Within r2SCAN+rVV10, the etch step (*O)3SiF + CF4(g) → (*O)2SiF2 + *OCF3 (CF4 breaking the Si-O back bond) on α-cristobalite SiO$_{2}$ cut along the (101) plane and hydroxylated to 4.9 Q³ Si–OH groups per nm² (1.63 nm² cell) is found to have a Si-F distance at the transition state (a bond that the reaction forms) of 1.69 Å, a O-C distance at the transition state (a bond that the reaction forms) of 2.34 Å, a fluorine–carbon separation in the transition state for the bond that breaks of 2.23 Å, a silicon–oxygen separation in the transition state for the bond that breaks of 1.75 Å and a transition-state imaginary frequency ν‡ (lower limit) of 213 cm^-1.

A Zn atom (bonded to 4 O; to 5 O without the defect; 2.61 Å from the defect) at an O vacancy holding one H (charge -1; as H on metal; the missing O was bonded to 2 Ga and 1 Zn; nearest metals Ga at 2.0 Å, Ga at 2.2 Å, In at 2.6 Å, Zn at 2.6 Å and Ga at 3.3 Å) in InGaZnO$_{4}$ in a low-density amorphous state at 5.24 g/cm³ was studied in HSE06 on r2SCAN geometries (remark: such values missed their lab check; a learned potential made the glass; it may ionize in a larger cell; metals trap two of the electrons, and in HSE06 such forms are almost never as stable as charge +1), where its ⁶⁷Zn NMR quadrupolar coupling parameter C_Q equals 19.7 MHz.

the gas-phase dissociative ionization e⁻ + GeMe3Br → GeMe2Br + CH3⁺ + 2 e⁻ was studied in ωB97M-V//ωB97X-D3(BJ) (remark: not checked against measurements), where its thermodynamic energy threshold E$_{thr}$ at 0 K equals 13.11 eV.

Within RPBE at r2SCAN's lattice, an interstitial N atom in baddeleyite-type HfO$_{2}$ (charge +3, C1 symmetry, local vibrational mode: the 2nd highest of 3, mainly a stretch of O-N) (remark: its lab check passed, but had no case like this) is found to have a harm. freq. of 1122 cm^-1.

A C atom (bonded to 3 H and Si; C-Si 1.87 Å; one of 3 alike) of intact adsorbed SiMe4 on Ru(0001)-(2×2) with 0.25 ML of O in hcp sites (coverage 0.99 per nm²) was studied in r2SCAN on r2SCAN+rVV10 geometries, where its ground-state q$_{Bader}$(C) equals -0.70 e and its spread of the C 1s initial-state shifts across like atoms (highest minus lowest) equals 0.11 eV.

antipolar o-ZrO$_{2}$ (Pbca) with C substituted at 6.25% of the cation sites (stress-free, one quasi-random Zr30C2O64 cell) was studied in DFT (LDA) (remark: not checked against measurements), where its E − E_Pca2_1 equals -3.8 meV per formula unit.

Within r2SCAN+rVV10, the reaction [C6H4N3]H* + HfCl4 → [C6H4N3]HfCl3* + HCl at a full inhibitor layer of benzotriazole (bound by benzotriazole → C6H5N3*; 2.0 per nm²) on clean W(110) surface (1.48 nm² cell) (remark: an unconfirmed saddle) is found to have an interatomic distance between the reacting hydrogen and chlorine atoms at the transition state of 1.57 Å, an interatomic distance between the reacting hafnium and nitrogen atoms at the transition state of 2.18 Å, an interatomic distance between the reacting nitrogen and hydrogen atoms at the transition state of 1.31 Å and an interatomic distance between the reacting hafnium and chlorine atoms at the transition state of 3.60 Å.

The reaction AlH3(NMe3) → AlH2(NMe3)* + H* (AlH3(NMe3) = trihydrido(trimethylamine)aluminium) on clean Cu(111) surface (0.88 nm² cell, gas at 10 Pa) was studied in transition-state theory on rev-vdW-DF2//r2SCAN+rVV10 (remark: this method missed its lab check on sticking probabilities; no saddle was found), where its log10 of the probability of reaction per gas-surface collision at 250 °C equals 0.0.

Within DFT (r2SCAN), Ti at the Σ7 (321)[$\bar{1}$11] STGB of bcc Mo (one solute atom per 0.93 nm²) (remark: this method missed its lab check) is found to have a minimum segregation energy over all sites, relative to a substitutional site in bulk Mo (negative if bound) of 0.01 eV.

The reaction Si-C + H2 → Si-H + H-C of one molecule with one Si-C bond in amorphous organosilica (SiCOH) with a quarter of its siloxane linkages replaced by Si-CH$_{2}$-Si (represented by Si$_{32}$C$_{16}$O$_{48}$H$_{32}$) (at one 1.87 Å bond picked for a low product, with the attacked Si bonded to 2 O and 2 C, and the leaving C to 2 H and 2 Si at angles of 107°, 111° and 116° to the bond) was studied in r2SCAN on r2SCAN+rVV10 geometries (remark: the same calculation in r2SCAN+rVV10 missed its lab check on reaction energies; the glass is a bond-switching model), where its energy change on reaction, starting from the free gas and the gas-free glass (negative when favoured) equals -0.08 eV.

Within r2SCAN+rVV10, rs-AlN with 4.17 cation% In (stress-free, one quasi-random Al46In2N48 cell) is found to have a V per cation of 16.82 Å³.

Within LC-ωPBE, a Si dangling bond with two Ge back bonds and one O back bond near the interface between a HfO$_{2}$/SiO$_{2}$ stack and Si$_{0.75}$Ge$_{0.25}$(001) strained to the Si lattice constant (0.4 Å into the Si0.75Ge0.25 from interface 4, the lower (001) face of Si0.75Ge0.25 against SiO2, total charge 0, reaction: Si• + HCl → Si-Cl + H) (remark: one path at one site in one model; the released atom ends up bonded, not free; not checked against measurements) is found to have an activation barrier in the forward direction of 1.15 eV.

Within hybrid DFT (HSE06), an interstitial Mg atom in orthorhombic Ta$_{3}$N$_{5}$ (remark: a further charge may be stable; a lower state may be missing; this method missed its lab check) is found to have a q$_{max}$ (stable charge states) of 2 e and a lowest stable charge state of 0.00 e.

Within ωB97M-V/C-PCM//B3LYP-D4, Ge-Si bond oxidation in SiGe (modeled as a GeHF$_{2}$-SiH$_{3}$ cluster) by peracetic acid (PAA) in aqueous solution (3 further explicit waters, etchant at 1 mol/L, an alternative to the lowest path found, multistep oxidation) (remark: this method missed its lab check; ωB97M-V's barriers for Ge and SiGe are far above those from measured etch rates) is found to have a ΔG‡(25 °C, largest rise from reactants or any earlier minimum) of 93.9 kJ/mol.

SrIrIn4 [Pmma] (r2SCAN structure, axes b < c < a) was studied in DFT-PBEsol, where its mean Fermi velocity v$_{F}$ equals 6.69 ×10⁵ m/s.

A vacancy of Si next to interstitial H in 3C-SiC [F-43m] (3C polytype, charge 0, spin 3/2, about C3v symmetry) was studied in DD-PBE0 on HSE06 geometries (remark: a state with opposed spins is lower; not HSE06's ground state), where its sum of C atomic spin populations equals 2.74 electrons, its sum of H atomic spin populations equals 0.10 electrons and its sum of Si atomic spin populations equals 0.17 electrons.